First-principles data

crystal	symmetry	system	method	result	expt.
tetragonal Ga3As2Sb	I-4m2	-	PBE	formation energy from the elements -0.26 eV atom⁻¹	-
19H-SiC	P3m1	-	HSE06@PBE	computed min. direct gap 4.152 eV	SiC (cubic, F-43m): smallest direct gap 6.0 eV (300 K)
BiBr3	-	2D slab	PBE	valence band maximum below the vacuum level 7.31 eV	-
orthorhombic CoSc3C4	Immm	-	LDA	density of states N(E) averaged over approximately E_F ± 0.2 eV 0.379 states/eV per atom	-